Within r2SCAN+rVV10, monoclinic Cl2 Pd3 S4 [C2/m] is found to have a density ρ of 4.76 g/cm³ and a cohesion energy of 3.61 eV per atom.
YAcPdSe2S [Cmcm] was studied in DFT-HSE06, where its calculated Eg^dir equals 1.42 eV.
Measurements on V2O3 (R-3c) find a cohesive energy of 6.21 eV per atom (heats of formation). Measurements on V2O3 (corundum, R-3c) find a density of 4.87 g/cm³ (given as specific gravity). Within DFT-r2SCAN, V2O3 [C2/m] is found to have a density ρ of 3.69 g/cm³, a signed distance to the hull of all other phases (positive above) of 168 meV atom⁻¹, a cohesion energy of 6.06 eV per atom and an electronic density of states at the Fermi level N(EF) of 0.27 per eV per atom.
antiperovskite rubidium auride oxide [Pm3̄m] was studied in r2SCAN+rVV10, where its density ρ equals 4.82 g/cm³, its signed distance to the hull of all other phases (positive above) equals 35 meV atom⁻¹ and its cohesion energy equals 2.57 eV per atom.
hexagonal Ce2 Ir1 Os3 [P6₃/mmc] was studied in DFT-PBE, where its V/N equals 19 A^3/atom.
Within DFT-r2SCAN, Hg4F9 [P-42m] is found to have a formation energy per atom of -1.4 eV per atom.
Within r2SCAN+rVV10, hexagonal ThCl₃ (thorium(III) chloride) [P6₃/mcm] is found to have a formation energy per atom of -2.3 eV per atom.
Within DFT-r2SCAN, monoclinic HfW₂O₈ (hafnium tungstate) [C2/c] is found to have a r2SCAN electronic dielectric constant of 4.28.